First-principles data

Within r²SCAN+rVV10, BiAu2Cs4As (space group Amm2) is found to have a calculated smallest direct gap including spin–orbit coupling (SOC) of 1.26 eV.
C12H26Cl4N2O2Pt (space group P-1) was studied in r²SCAN+rVV10, where its calculated smallest direct gap including spin–orbit coupling (SOC) equals 2.42 eV.